Formula  Space group  Functional  Result
ScZr3Ni2  Pmc21  r²SCAN  elastic modulus c11 155 GPa; elastic modulus c12 76.1 GPa; elastic modulus c13 78.0 GPa; elastic modulus c22 149 GPa; elastic modulus c23 72.6 GPa; elastic modulus c33 160 GPa
Al3La4Si  Pmm2, no. 25  r²SCAN  elastic modulus c11 91.9 GPa; elastic modulus c12 32.5 GPa; elastic modulus c13 23.0 GPa; elastic modulus c22 79.6 GPa; elastic modulus c23 35.5 GPa; elastic modulus c33 87.4 GPa
AlAu3Ca2  Cm, no. 8  r²SCAN  elastic modulus c11 95.2 GPa; elastic modulus c12 67.7 GPa; elastic modulus c13 51.0 GPa; elastic modulus c22 110 GPa; elastic modulus c23 67.1 GPa; elastic modulus c33 88.6 GPa
La4N2Te3  C2/m, no. 12  r2SCAN+rVV10  elastic modulus c46 4.8 GPa
Sc6SiTe2  Pnma, no. 62  r²SCAN  elastic modulus c11 129 GPa; elastic modulus c12 54.0 GPa; elastic modulus c13 37.7 GPa; elastic modulus c22 118 GPa; elastic modulus c23 46.5 GPa; elastic modulus c33 149 GPa
Ga2ZnY3  P4/mmm, no. 123  r²SCAN  elastic modulus c11 105 GPa; elastic modulus c12 49.8 GPa; elastic modulus c13 53.5 GPa; elastic modulus c33 104 GPa; elastic modulus c44 57.4 GPa; elastic modulus c66 57.3 GPa
AgPt2La2  P4/mbm, no. 127  r²SCAN  elastic modulus c11 102 GPa; elastic modulus c12 79.3 GPa; elastic modulus c13 68.9 GPa; elastic modulus c33 134 GPa; elastic modulus c44 29.0 GPa; elastic modulus c66 29.0 GPa
HfBa2Se3S  Immm, no. 71  r2SCAN+rVV10  elastic modulus c11 124 GPa; elastic modulus c12 27.3 GPa; elastic modulus c13 31.3 GPa; elastic modulus c22 121 GPa; elastic modulus c23 23.5 GPa; elastic modulus c33 107 GPa